DFT results

Task: estimate the r2SCAN+rVV10 shifted to the HSE06 gap result for PaIBr (C2/m).
Answer: n∞ 4.47, ε∞ 19.9, real refractive index (589 nm) 2.87, optical anisotropy Δn in the long-wavelength limit 2.389, birefringence Δn at 589 nm 0.652 and E_onset (direct absorption, α = 1/μm) 0.52 eV